BaTe4O9 (space group C2/c, no. 15), Te-site vanadium, site 8f at 0.11 0.17 0.28 | r2SCAN with HSE06 band edges | transition level above valence band (-2/-3): 3.80 eV | transition level below conduction band (-2/-3): 0.50 eV
Ca2ThSi8O20 (space group I422), O vacancy, site 16k at 0.05 0.25 0.37 | r2SCAN with HSE06 band edges (remark: further charges may be stable) | transition level above valence band (+2/0): 3.13 eV | transition level below conduction band (+2/0): 3.66 eV
BaCl2·H2O (space group Pnma, no. 62), interstitial O | r2SCAN with HSE06 band edges | transition level above valence band (+2/+1): 0.11 eV
monoclinic HfO2 (space group P21/c, no. 14), Au at an interstitial site | r2SCAN with HSE06 band edges (remark: further charges may be stable) | transition level above valence band (+3/+1): 2.13 eV | transition level below conduction band (+3/+1): 3.56 eV
monoclinic ZrO2, defect pair of Zr-site Ca and O-site N | HSE06 (remark: the host may rearrange around Ca_Zr–N_O(0)) | transition level above valence band (+1/0): 2.17 eV | transition level below conduction band (+1/0): 3.12 eV | transition level above valence band (0/-3): 2.48 eV | transition level below conduction band (0/-3): 2.81 eV
Sc4C3 (space group I-43d, no. 220), Sc-site vacancy | HSE06 | transition level above valence band (+3/-3): 0.29 eV | transition level below conduction band (+3/-3): 0.72 eV
Ca2Ti3O8 (space group C2/m, no. 12), interstitial O | r2SCAN with HSE06 band edges (remark: further charges may be stable) | transition level above valence band (+3/+2): 0.88 eV
InGa2Sb3 (space group Cc, no. 9), Sb-site vacancy, site 4a at 0.37 0.41 0.11 | r2SCAN+rVV10 with HSE06 band edges | transition level above valence band (-1/-2): 0.36 eV | transition level below conduction band (-1/-2): 0.28 eV | transition level above valence band (-2/-3): 0.51 eV | transition level below conduction band (-2/-3): 0.14 eV
α-PbO (space group P4/nmm), C on O's site | r2SCAN+rVV10 with HSE06 band edges (remark: further charges may be stable) | transition level above valence band (+4/+3): 0.05 eV
BaTiO3 (space group Amm2, no. 38), interstitial O | r2SCAN with HSE06 band edges (remark: By its imaginary polar vibration the perfect crystal would distort at 0 K, and these numbers are for the undistorted form) | transition level above valence band (+1/0): 0.85 eV | transition level below conduction band (+1/0): 2.90 eV | transition level above valence band (0/-2): 2.66 eV | transition level below conduction band (0/-2): 1.08 eV
ZnWN2 (space group P63/mmc, no. 194), antisite Zn on the W sublattice | HSE06 | transition level above valence band (-1/-2): 0.11 eV | transition level below conduction band (-1/-2): 0.85 eV
diamond-cubic Ge (space group Fd-3m), Al on Ge's site next to Al on Ge's site | r2SCAN | transition level above valence band (0/-1): 0.01 eV | transition level above valence band (-1/-2): 0.19 eV
sinoite (Si2ON2), O-site vacancy | DD-RSH-CAM | transition level above valence band (+2/0): 2.51 eV | transition level below conduction band (+2/0): 5.62 eV | transition level above valence band (0/-1): 6.87 eV | transition level below conduction band (0/-1): 1.26 eV
rock-salt PbTe (space group Fm-3m, no. 225), antisite Te on the Pb sublattice | DD-RSH-CAM (remark: further charges may be stable) | transition level above valence band (+2/+1): 0.42 eV | transition level below conduction band (+2/+1): 0.51 eV | transition level above valence band (+1/-2): 0.53 eV | transition level below conduction band (+1/-2): 0.41 eV
monoclinic ZnSiO3 pyroxene, Zn-site Cr, site 4e at 0 0.77 0.25 | r2SCAN with HSE06 band edges | transition level above valence band (+3/+2): 0.16 eV
baddeleyite-type NbON, antisite O on the N sublattice | r2SCAN with HSE06 band edges (remark: further charges may be stable) | transition level above valence band (+1/0): 2.75 eV
Cu2Ga2Te3S (space group C2, no. 5), Te-site vacancy, site 2a at 0 0.73 0 | DD-RSH-CAM (remark: further charges may be stable) | transition level above valence band (+2/0): 0.18 eV | transition level below conduction band (+2/0): 1.62 eV | transition level above valence band (0/-1): 1.28 eV | transition level below conduction band (0/-1): 0.52 eV
Cu2CdGeSe2S2 (space group C2, no. 5), Se-site F | HSE06 | transition level above valence band (+1/-1): 0.98 eV | transition level below conduction band (+1/-1): 0.22 eV
SrGa2O4 (space group P21/c, no. 14), Ga-site vacancy, site 4e at 0.35 0.14 0.57 | r2SCAN with HSE06 band edges (remark: further charges may be stable) | transition level above valence band (-1/-3): 2.80 eV | transition level below conduction band (-1/-3): 1.73 eV
SiB3 (space group Imma, no. 74), Si-site Ga, site 8h at 0 0.15 0.0 | DD-RSH-CAM | transition level above valence band (+1/0): 0.30 eV | transition level below conduction band (+1/0): 1.84 eV | transition level above valence band (0/-1): 0.96 eV | transition level below conduction band (0/-1): 1.18 eV
ThOSe (space group P4/nmm), Nb on Th's site | r2SCAN with HSE06 band edges | transition level above valence band (+1/0): 0.50 eV | transition level below conduction band (0/-1): 0.28 eV
YBiO4 (space group P2/c, no. 13), O-site Cl, site 4g at 0.24 0.06 0.57 | r2SCAN with HSE06 band edges | transition level above valence band (+1/0): 2.15 eV
rhombohedral LaAlO3 (space group R-3c, no. 167), aluminum–oxygen divacancy | PBE0 (remark: the host may rearrange around v_Al–v_O(+1); a level of v_Al–v_O may be missing) | transition level above valence band (+1/-1): 1.43 eV
ullmannite-type BiIrSe, Se-site vacancy | HSE06 | transition level above valence band (+2/+1): 0.27 eV | transition level below conduction band (+2/+1): 0.91 eV | transition level above valence band (+1/0): 0.29 eV | transition level below conduction band (+1/0): 0.88 eV